DFT results

formula & symmetry & system & method & remark & result \\
\hline
MgCu8 & I4/mmm & on the lattice of MgZn8 & HSE06 & - & DOS near EF (about ±0.2 eV) 0.281 states/eV per atom \\
Zr-Mo compound Zr5Mo2 & I4/mmm, no. 139 & - & r²SCAN & - & DOS near EF (about ±0.2 eV) 1.114 states/eV per atom \\
orthorhombic iridium monosilicide & - & +3% uniaxial strain along [010] & OFR2 & - & DOS near EF (about ±0.2 eV) 0.502 states/eV per atom; strain energy 3.508 meV per atom; stress along the uniaxial loading direction (positive for tension) 1.966 GPa \\
In3BN2P2 & P3m1, no. 156 & - & AM05 & - & DOS near EF (about ±0.2 eV) 0.101 states/eV per atom \\
Mo-Ru-Co-Al compound MoRuCoAl & Pmmm, no. 47 & on the lattice of TaRuCoAl & PBEsol & - & DOS near EF (about ±0.2 eV) 0.603 states/eV per atom; mean carrier speed at the Fermi energy 3.824 10⁵ m/s; spin polarization around the Fermi energy 43.12 %; maximum spin magnetic moment on a single atom 1.237 μ_B; MAE per atom (> 0 for easy axis) 0.090 meV per atom; magnetocrystalline anisotropy energy per unit volume (positive values favor an easy axis) 1.052 MJ/m³ \\
ScTa2Ga4 & I4/mmm & on the lattice of ScV2Ga4 & vdW-DF-cx & - & DOS near EF (about ±0.2 eV) 0.392 states/eV per atom \\
AuPTe & Cm, no. 8 & - & MGGAC & - & DOS near EF (about ±0.2 eV) 0.247 states/eV per atom; mean carrier speed at the Fermi energy 6.788 10⁵ m/s \\
Ni-Pt compound Ni7Pt & P4/mmm, no. 123 & - & PBEsol & - & DOS near EF (about ±0.2 eV) 1.616 states/eV per atom; spin polarization around the Fermi energy -74.56 %; maximum spin magnetic moment on a single atom 0.689 μ_B \\
HfNb2In & P4/mmm & - & OFR2 & - & DOS near EF (about ±0.2 eV) 0.942 states/eV per atom \\
MoNb2S2Se4 & P3m1, no. 156 & - & HSE06+D3(BJ) & - & DOS near EF (about ±0.2 eV) 0.381 states/eV per atom \\
Ba-Mg-Zn compound BaMgZn2 & R3m, no. 160 & - & LDA & - & DOS near EF (about ±0.2 eV) 0.715 states/eV per atom; mean carrier speed at the Fermi energy 4.000 10⁵ m/s \\
TaMoNiAl & F-43m & - & HSE06 & - & DOS near EF (about ±0.2 eV) 0.052 states/eV per atom \\
scandium silver silicide Sc5Ag4Si & P4/mmm, no. 123 & - & r²SCAN+SOC & doubtful: the average over energy may be far from the value at the Fermi level itself, and can even change the other way & DOS near EF (about ±0.2 eV) 0.761 states/eV per atom \\
GdPd2Ga3 & P6/mmm & on the lattice of GdPd2Al3 & r²SCAN & - & DOS near EF (about ±0.2 eV) 0.373 states/eV per atom; spin polarization around the Fermi energy -8.86 %; maximum spin magnetic moment on a single atom 6.843 μ_B \\
Fe-Ga compound FeGa & Pm-3m, no. 221 & - & LDA & - & DOS near EF (about ±0.2 eV) 1.129 states/eV per atom; mean carrier speed at the Fermi energy 2.868 10⁵ m/s; spin polarization around the Fermi energy -70.82 %; maximum spin magnetic moment on a single atom 0.642 μ_B \\
tantalum molybdenum nitride TaMoN & P4/nmm, no. 129 & +2% uniaxial strain along [001] & LDA & - & DOS near EF (about ±0.2 eV) 0.263 states/eV per atom \\
Ba-Ir-Al compound Ba2IrAl & R3m, no. 160 & - & LDA & - & DOS near EF (about ±0.2 eV) 0.919 states/eV per atom; mean carrier speed at the Fermi energy 2.406 10⁵ m/s \\
Ni-In compound Ni3In2 & P-3m1, no. 164 & - & TM & - & DOS near EF (about ±0.2 eV) 0.818 states/eV per atom \\
tungsten hemiboride (W2B) & I4/mcm, no. 140 & at 6 GPa & r²SCAN-L & - & DOS near EF (about ±0.2 eV) 0.556 states/eV per atom \\
germanium monoselenide (GeSe) & P63/mmc, no. 194 & -1.2% biaxial strain in the (10-10) plane & LDA & - & DOS near EF (about ±0.2 eV) 0.247 states/eV per atom; mean carrier speed at the Fermi energy 5.180 10⁵ m/s; strain energy 2.189 meV per atom; average in-plane stress (tensile positive) -1.419 GPa \\
hafnium tantalum nickel silicide Hf2TaNiSi4 & Pmm2, no. 25 & - & LDA & - & DOS near EF (about ±0.2 eV) 0.515 states/eV per atom \\
Co2Pt & Cmcm & -3.6% uniaxial strain along [100] & LDA & - & DOS near EF (about ±0.2 eV) 0.809 states/eV per atom; spin polarization around the Fermi energy -55.16 %; maximum spin magnetic moment on a single atom 1.706 μ_B; orbital moment of the most magnetic element 0.046 μ_B; strain energy 13.17 meV per atom; stress along the uniaxial loading direction (positive for tension) -10.48 GPa \\
zincblende cobalt mononitride & - & - & rSCAN & - & DOS near EF (about ±0.2 eV) 0.720 states/eV per atom; mean carrier speed at the Fermi energy 4.969 10⁵ m/s \\
Mn-Co-Zn compound MnCoZn4 & Immm, no. 71 & - & HSE06 & - & DOS near EF (about ±0.2 eV) 0.213 states/eV per atom; spin polarization around the Fermi energy -21.22 %; maximum spin magnetic moment on a single atom 4.222 μ_B \\